We ran PBE on Al3PAsSb in Imm2 and found that its enthalpy of formation is -0.38 eV/atom.
We ran r2SCAN on Ag2InCrF7 in Imma and found that its magnetic moment per atom is 0.34 μ_B/atom.
When δ-H3AlO3 is calculated with HSE06@PBE, the calculated band gap is 7.51 eV.
When AgAlSSe in R3m is calculated with revPBE+D3(BJ) (remark: doubtful), the G_VRH is 7.81 GPa, the aggregate Young's modulus Y (VRH) is 22.42 GPa, the elastic modulus C11 is 68.43 GPa, the elastic modulus C12 is 50.04 GPa, the elastic modulus C13 is 52.04 GPa and the elastic modulus C33 is 87.73 GPa.